GaRh7 (space group Fm-3m), +2.4% uniaxial strain along [001], other dimensions held by HSE06 => density of states within about 0.2 eV of the Fermi energy 0.823 states/eV per atom, E(ε) − E(0) 9.176 meV/atom, tension-positive uniaxial stress 8.835 GPa
Ni3Cd2Si (space group R-3m), on the lattice of Mg2Ni3Si by r²SCAN => density of states within about 0.2 eV of the Fermi energy 0.379 states/eV per atom
Cu3In4 (space group Cmmm) by TPSS => density of states within about 0.2 eV of the Fermi energy 0.320 states/eV per atom
BaAu2BP (space group I4mm) by vdW-DF (remark: doubtful: it relaxed to a cell whose proportions differ from the given one's by over 8%) => density of states within about 0.2 eV of the Fermi energy 0.319 states/eV per atom